r²SCAN gives an O atom (neighbours In at 2.03 Å (which has 6 O), In at 2.07 Å (5 O), In at 2.15 Å (6 O); 2.72 Å from the defect) at an O vacancy holding one H (charge +1; as H on metal; the missing O was bonded to 2 In and 2 Ga; nearest metals Ga at 1.8 Å, Ga at 2.6 Å, In at 2.7 Å, Ga at 3.5 Å and Ga at 3.5 Å) in amorphous InGaO_x (In/Ga = 2/1) (remark: such values missed their lab check; a learned potential made the glass; includes a lasting rearrangement of the glass) a nuclear quadrupole coupling constant C_Q of ¹⁷O of 5.80 MHz and a quadrupolar asymmetry of 0.42.

LAK on r2SCAN geometries predicts that an O atom (bonded to 3 In and 1 Zn at 2.07 to 2.45 Å) in amorphous InZnO_x (In/Zn = 1/3) (defect-free, quenched sample 7) (remark: such values missed their lab check; a learned potential made the glass) has a nuclear quadrupole coupling constant C_Q of ¹⁷O of 3.75 MHz.